transition-state theory on RPBE with PBEsol's prefactor run on single Cr adatom at an A step (with a square microfacet) of Pd(111) (remark: the same calculation in r2SCAN+rVV10 missed its lab check on barriers; the slab's magnetism may be an artefact; the prefactor is assumed, and may be tenfold off; only a scale, as the barrier is under 3 kT) finished: rate constant k(400 °C) per path for descent of the step by the exchange mechanism = 1.4e+11 s⁻¹
transition-state theory on RPBE with r2SCAN+rVV10's prefactor run on single Au atom adsorbed at the B step edge (triangular microfacet) of Al(111) (remark: the same calculation in r2SCAN+rVV10 missed its lab check on barriers; the prefactor is assumed, and may be tenfold off; only a scale, as the barrier is under 3 kT) finished: rate constant k(250 °C) per path for descent of the step by the exchange mechanism = 1.2e+11 s⁻¹, rate constant k(400 °C) per path for descent of the step by the exchange mechanism = 2.1e+11 s⁻¹
transition-state theory on PBEsol with r2SCAN+rVV10's prefactor run on single Pd atom adsorbed at the B step edge (triangular microfacet) of Ag(111) (remark: the same calculation in r2SCAN+rVV10 missed its lab check on barriers; the prefactor is assumed, and may be tenfold off; only a scale, as the barrier is under 3 kT) finished: rate constant k(25 °C) per path for descent of the step by the exchange mechanism = 1.1e+11 s⁻¹, rate constant k(100 °C) per path for descent of the step by the exchange mechanism = 1.9e+11 s⁻¹, rate constant k(250 °C) per path for descent of the step by the exchange mechanism = 3.7e+11 s⁻¹, rate constant k(400 °C) per path for descent of the step by the exchange mechanism = 5.3e+11 s⁻¹
transition-state theory on r2SCAN+rVV10 with RPBE's prefactor run on homoepitaxial Ni adatom at a close-packed step on Ni(100) (remark: this method missed its lab check on barriers; the prefactor is assumed, and may be tenfold off) finished: rate constant k(25 °C) per path for descent of the step by the exchange mechanism = 0.0040 s⁻¹, rate constant k(100 °C) per path for descent of the step by the exchange mechanism = 4.1 s⁻¹, rate constant k(250 °C) per path for descent of the step by the exchange mechanism = 11000 s⁻¹, rate constant k(400 °C) per path for descent of the step by the exchange mechanism = 850000 s⁻¹